1. ordered Ga0.25Al0.75As [Pmm2, orthorhombic]: DFT (PBEsol) volume 23 Å^3/atom